Calculated properties

Sn3GeS2Se6 (#156), uniaxially strained by -2.4% along [1-100] / r²SCAN+D3(BJ)-ATM / E_strain: 4.968 meV/atom / longitudinal stress in uniaxial tension (+) or compression (−): -2.683 GPa